Within r2SCAN+rVV10, La$_{4}$PtTeSe$_{2}$ (P2/m) is found to have an average atomic basin volume of lanthanum from Bader analysis of 23.4 Å^3, an average atomic basin volume of platinum from Bader analysis of 36.5 Å^3, an average atomic basin volume of tellurium from Bader analysis of 39.6 Å^3 and an average atomic basin volume of selenium from Bader analysis of 33.8 Å^3.
Within r2SCAN+rVV10, Tl2Zr2S5 (C2/c) is found to have an average atomic basin volume of thallium from Bader analysis of 29.2 Å^3, an average atomic basin volume of zirconium from Bader analysis of 13.8 Å^3 and an average atomic basin volume of sulfur from Bader analysis of 29.6 Å^3.
KLiMnBr$_{4}$ (P2$_{1}$/m) was studied in r2SCAN+U+rVV10, where its average atomic basin volume of potassium from Bader analysis equals 22.4 Å^3, its average atomic basin volume of lithium from Bader analysis equals 3.9 Å^3, its average atomic basin volume of manganese from Bader analysis equals 14.7 Å^3 and its average atomic basin volume of bromine from Bader analysis equals 40.9 Å^3.
Within r2SCAN+U, CeBa2KF8 (I-4m2) is found to have an average atomic basin volume of potassium from Bader analysis of 18.7 Å^3, an average atomic basin volume of barium from Bader analysis of 24.0 Å^3, an average atomic basin volume of cerium from Bader analysis of 17.7 Å^3 and an average atomic basin volume of fluorine from Bader analysis of 16.1 Å^3.
Mg2Rh2Ge (P4/mbm) was studied in DFT-r2SCAN, where its average atomic basin volume of magnesium from Bader analysis equals 6.1 Å^3, its average atomic basin volume of rhodium from Bader analysis equals 25.6 Å^3 and its average atomic basin volume of germanium from Bader analysis equals 19.0 Å^3.
Within DFT-r2SCAN, TaMn4Al (F-43m) is found to have an average atomic basin volume of tantalum from Bader analysis of 16.1 Å^3, an average atomic basin volume of manganese from Bader analysis of 13.3 Å^3 and an average atomic basin volume of aluminum from Bader analysis of 10.3 Å^3.
CaRh$_{4}$In (F$\bar{4}$3m) was studied in DFT-r2SCAN, where its average atomic basin volume of calcium from Bader analysis equals 11.9 Å^3, its average atomic basin volume of rhodium from Bader analysis equals 17.8 Å^3 and its average atomic basin volume of indium from Bader analysis equals 18.1 Å^3.
Within DFT-r2SCAN, CaCu2Sb2 (P4/nmm) is found to have an average atomic basin volume of calcium from Bader analysis of 15.1 Å^3, an average atomic basin volume of copper from Bader analysis of 16.7 Å^3 and an average atomic basin volume of antimony from Bader analysis of 29.6 Å^3.
IrPtZn$_{4}$Si$_{2}$ (P$\bar{6}$m2) was studied in DFT-r2SCAN, where its average atomic basin volume of iridium from Bader analysis equals 22.5 Å^3, its average atomic basin volume of platinum from Bader analysis equals 22.6 Å^3, its average atomic basin volume of zinc from Bader analysis equals 12.3 Å^3 and its average atomic basin volume of silicon from Bader analysis equals 12.2 Å^3.
magnesite (MgCO$_{3}$) was studied in DFT-r2SCAN, where its average atomic basin volume of magnesium from Bader analysis equals 4.8 Å^3, its average atomic basin volume of carbon from Bader analysis equals 2.8 Å^3 and its average atomic basin volume of oxygen from Bader analysis equals 13.0 Å^3.
Cu$_{3}$SiS$_{4}$ (Pmn2$_{1}$) was studied in DFT-r2SCAN, where its average atomic basin volume of copper from Bader analysis equals 13.2 Å^3, its average atomic basin volume of silicon from Bader analysis equals 6.2 Å^3 and its average atomic basin volume of sulfur from Bader analysis equals 23.4 Å^3.
Within DFT-r2SCAN, Mg$_{2}$PtGa$_{8}$ (P4/mmm) is found to have an average atomic basin volume of magnesium from Bader analysis of 6.2 Å^3, an average atomic basin volume of platinum from Bader analysis of 23.1 Å^3 and an average atomic basin volume of gallium from Bader analysis of 19.9 Å^3.
Within DFT-r2SCAN, Pd2CuGe (Cmcm) is found to have an average atomic basin volume of palladium from Bader analysis of 15.8 Å^3, an average atomic basin volume of copper from Bader analysis of 11.5 Å^3 and an average atomic basin volume of germanium from Bader analysis of 13.1 Å^3.
BaCaGa2Si2 (P63/mmc) was studied in DFT-r2SCAN, where its average atomic basin volume of barium from Bader analysis equals 28.5 Å^3, its average atomic basin volume of calcium from Bader analysis equals 14.4 Å^3, its average atomic basin volume of gallium from Bader analysis equals 23.3 Å^3 and its average atomic basin volume of silicon from Bader analysis equals 27.2 Å^3.
Within DFT-r2SCAN, CaGeO$_{3}$ (C2/c) is found to have an average atomic basin volume of calcium from Bader analysis of 11.8 Å^3, an average atomic basin volume of germanium from Bader analysis of 8.1 Å^3 and an average atomic basin volume of oxygen from Bader analysis of 15.7 Å^3.
Within DFT-r2SCAN, BaPdIn3 (Cmcm) is found to have an average atomic basin volume of barium from Bader analysis of 28.1 Å^3, an average atomic basin volume of palladium from Bader analysis of 26.1 Å^3 and an average atomic basin volume of indium from Bader analysis of 27.1 Å^3.
CaZr$_{2}$N$_{3}$ (Immm) was studied in DFT-r2SCAN, where its average atomic basin volume of calcium from Bader analysis equals 13.6 Å^3, its average atomic basin volume of zirconium from Bader analysis equals 12.3 Å^3 and its average atomic basin volume of nitrogen from Bader analysis equals 16.2 Å^3.
Within DFT-r2SCAN, Fe4DySi2 (Pnnm) is found to have an average atomic basin volume of dysprosium from Bader analysis of 15.3 Å^3, an average atomic basin volume of iron from Bader analysis of 12.7 Å^3 and an average atomic basin volume of silicon from Bader analysis of 16.5 Å^3.
MnPd5Au2 (Pbam) was studied in DFT-r2SCAN, where its average atomic basin volume of manganese from Bader analysis equals 10.8 Å^3, its average atomic basin volume of palladium from Bader analysis equals 15.6 Å^3 and its average atomic basin volume of gold from Bader analysis equals 17.8 Å^3.
Mo2O2(PO4)(P2O7) (P21/c) was studied in r2SCAN+U, where its average atomic basin volume of molybdenum from Bader analysis equals 9.3 Å^3, its average atomic basin volume of phosphorus from Bader analysis equals 2.8 Å^3 and its average atomic basin volume of oxygen from Bader analysis equals 16.3 Å^3.
BiZr$_{4}$N$_{2}$S (P$\bar{6}$m2) was studied in DFT-r2SCAN, where its average atomic basin volume of bismuth from Bader analysis equals 29.4 Å^3, its average atomic basin volume of zirconium from Bader analysis equals 13.8 Å^3, its average atomic basin volume of nitrogen from Bader analysis equals 13.1 Å^3 and its average atomic basin volume of sulfur from Bader analysis equals 21.7 Å^3.
Ti$_{3}$S$_{4}$ (C2/m) was studied in DFT-r2SCAN, where its average atomic basin volume of titanium from Bader analysis equals 9.6 Å^3 and its average atomic basin volume of sulfur from Bader analysis equals 22.9 Å^3.
K3Y3ThTe8 (R-3m) was studied in r2SCAN+rVV10, where its average atomic basin volume of potassium from Bader analysis equals 22.6 Å^3, its average atomic basin volume of yttrium from Bader analysis equals 16.5 Å^3, its average atomic basin volume of thorium from Bader analysis equals 23.9 Å^3 and its average atomic basin volume of tellurium from Bader analysis equals 51.5 Å^3.
YZrSe$_{3}$ (C2) was studied in r2SCAN+rVV10, where its average atomic basin volume of yttrium from Bader analysis equals 14.9 Å^3, its average atomic basin volume of zirconium from Bader analysis equals 14.2 Å^3 and its average atomic basin volume of selenium from Bader analysis equals 32.9 Å^3.
Within DFT-r2SCAN, BaV2TeO8 (P21/c) is found to have an average atomic basin volume of barium from Bader analysis of 25.4 Å^3, an average atomic basin volume of vanadium from Bader analysis of 7.3 Å^3, an average atomic basin volume of tellurium from Bader analysis of 15.6 Å^3 and an average atomic basin volume of oxygen from Bader analysis of 15.7 Å^3.
ordered Rb$_{0.5}$K$_{0.5}$NH$_{2}$ (Pm) was studied in r2SCAN+rVV10, where its average atomic basin volume of rubidium from Bader analysis equals 26.5 Å^3, its average atomic basin volume of potassium from Bader analysis equals 21.8 Å^3, its average atomic basin volume of nitrogen from Bader analysis equals 21.4 Å^3 and its average atomic basin volume of hydrogen from Bader analysis equals 4.7 Å^3.
Within DFT-r2SCAN, Nb2Mn3Si (P63/mmc) is found to have an average atomic basin volume of niobium from Bader analysis of 14.7 Å^3, an average atomic basin volume of manganese from Bader analysis of 12.4 Å^3 and an average atomic basin volume of silicon from Bader analysis of 15.2 Å^3.
Cr5NiIr6 (Immm) was studied in DFT-r2SCAN, where its average atomic basin volume of chromium from Bader analysis equals 9.4 Å^3, its average atomic basin volume of nickel from Bader analysis equals 10.2 Å^3 and its average atomic basin volume of iridium from Bader analysis equals 17.2 Å^3.
Within DFT-r2SCAN, Sc$_{4}$TiO$_{4}$Se$_{4}$ (C2/m) is found to have an average atomic basin volume of scandium from Bader analysis of 9.6 Å^3, an average atomic basin volume of titanium from Bader analysis of 8.5 Å^3, an average atomic basin volume of oxygen from Bader analysis of 11.5 Å^3 and an average atomic basin volume of selenium from Bader analysis of 30.5 Å^3.
UWB4 (Pbam) was studied in DFT-r2SCAN, where its average atomic basin volume of uranium from Bader analysis equals 17.1 Å^3, its average atomic basin volume of tungsten from Bader analysis equals 13.2 Å^3 and its average atomic basin volume of boron from Bader analysis equals 8.3 Å^3.
BaSrZnGa (R3m) was studied in r2SCAN+rVV10, where its average atomic basin volume of barium from Bader analysis equals 43.7 Å^3, its average atomic basin volume of strontium from Bader analysis equals 39.3 Å^3, its average atomic basin volume of zinc from Bader analysis equals 27.0 Å^3 and its average atomic basin volume of gallium from Bader analysis equals 34.3 Å^3.
Within r2SCAN+U, La$_{2}$NiMnO$_{6}$ (Fm$\bar{3}$m) is found to have an average atomic basin volume of lanthanum from Bader analysis of 17.4 Å^3, an average atomic basin volume of nickel from Bader analysis of 7.5 Å^3, an average atomic basin volume of manganese from Bader analysis of 6.2 Å^3 and an average atomic basin volume of oxygen from Bader analysis of 11.0 Å^3.